Calculated properties

r2SCAN predicts that TaNbO₅ (Pm) has a smallest first-neighbour distance of tantalum of 1.929 Å and a distance from tantalum to the furthest atom in its first coordination sphere of 2.175 Å.
r2SCAN predicts that Ta₉Ir (C2/m) has a smallest first-neighbour distance of tantalum of 2.798 Å and a distance from tantalum to the furthest atom in its first coordination sphere of 3.304 Å.